1. AgBiCl6CuK (R3, #146): TM (remark: doubtful: it relaxed to a cell whose proportions differ from the given one's by over 8%) formation enthalpy -1.01 eV per atom
2. AuInNiSn (P3m1, #156), under biaxial strain of +0.75% in the (11-20) plane: GGA-PBEsol (remark: doubtful) strain-induced change in total energy 0.884 meV/atom